Calculated properties

Cs<sub>2</sub>PbSe<sub>2</sub> (#6) by DFT-PBE => net magnetic moment μ 0.00 μB per atom
ZnSbAs (#33) by DFT (r2SCAN) => net magnetic moment μ 0.00 μB per atom
LaCd<sub>2</sub>SbO<sub>6</sub> (#8) by hybrid DFT (HSE06) => net magnetic moment μ 0.00 μB per atom
LiSbSe<sub>2</sub> (#43) by hybrid DFT (HSE06) => net magnetic moment μ 0.00 μB per atom
Mo<sub>2</sub>CH (#141) by DFT (r2SCAN) => net magnetic moment μ 0.00 μB per atom
cubic perovskite CsSnBr<sub>3</sub> by r²SCAN+rVV10 => net magnetic moment μ 0.00 μB per atom
TiAl<sub>4</sub>C<sub>4</sub> (#166) by DFT (r2SCAN) => net magnetic moment μ 0.00 μB per atom
RhPdPbSb (P3m1) by DFT-PBEsol => net magnetic moment μ 0.00 μB per atom
Li<sub>2</sub>MgPdO<sub>3</sub> (#47) by DFT (r2SCAN) => net magnetic moment μ 0.00 μB per atom
RbK2Au3P2 (R-3m) by DFT (r2SCAN) => net magnetic moment μ 0.00 μB per atom
LaIrC<sub>2</sub> (#38) by DFT (r2SCAN) => net magnetic moment μ 0.00 μB per atom
schafarzikite (FeSb<sub>2</sub>O<sub>4</sub>) by DFT (r2SCAN) => net magnetic moment μ 0.00 μB per atom
orthorhombic PdS<sub>2</sub> by optB86b-vdW => net magnetic moment μ 0.00 μB per atom
Sr<sub>2</sub>IrH<sub>6</sub> (#225) by DFT (r2SCAN) => net magnetic moment μ 0.00 μB per atom
Li<sub>2</sub>Al<sub>5</sub>H (#166) by DFT (r2SCAN) => net magnetic moment μ 0.00 μB per atom
Li<sub>2</sub>ReRu<sub>2</sub>Rh<sub>3</sub> (#187) by DFT (r2SCAN) (remark: the magnetic order is undecided) => net magnetic moment μ 0.06 μB per atom
Li2PtSe2 (Immm) by r²SCAN+rVV10 => net magnetic moment μ 0.00 μB per atom
CoSb (P6/mmm) by DFT (r2SCAN) => net magnetic moment μ 0.00 μB per atom
LiLu<sub>2</sub>Ir (#225) by DFT-PBEsol => net magnetic moment μ 0.00 μB per atom
YBe<sub>2</sub>B<sub>2</sub>C (#139) by DFT-PBEsol => net magnetic moment μ 0.00 μB per atom
CaCdSn<sub>2</sub> (#123) by DFT-PBEsol => net magnetic moment μ 0.00 μB per atom
YAl<sub>3</sub> (#139) by DFT (r2SCAN) => net magnetic moment μ 0.00 μB per atom
AgSb<sub>2</sub>Se<sub>3</sub>Cl (#12) by r²SCAN+rVV10 => net magnetic moment μ 0.00 μB per atom
RaCa2F6 (Immm) by hybrid DFT (HSE06) => net magnetic moment μ 0.00 μB per atom